First-principles data

compound, space group, system, method, remark, result
SnTi3, Pm-3m, "Pt on the Ti site (Pt_Ti), 1-in-24 replacement", DFT (r2SCAN), -, substitution energy E_sub -0.73 eV
CsK2S2Tl, Pmn21, -, WC, doubtful: it includes the strain energy of another functional's geometry, ΔE_f -0.90 eV/atom